| Formula | Symmetry | Theory | Remark | Cell volume per atom [A^3/atom] |
|---|---|---|---|---|
| ordered InP₀.₅Sb₀.₅ | Amm2 | MACE-MPA-0 (machine-learned potential) | doubtful | 26 |